When monoclinic Ag3GaMgZn (P21/m) is calculated with WC, the DOS within ~0.4 eV of EF is 0.274 states/eV per atom.